Calculated properties

crystal  symmetry  system  functional  result
Zr5P2S4  R-3m  neutral V_Zr center (site 3 of 3), 33-atom host supercell  rVV10  DOS near EF (about ±0.4 eV) 0.476 states/eV per atom
Mg3Y3AgCuZn  P-6  neutral Mg-on-Y antisite, 27-atom cell  r2SCAN  average outward displacement of the defect's nearest neighbors -0.040 Å; largest displacement magnitude among host-lattice atoms 0.072 Å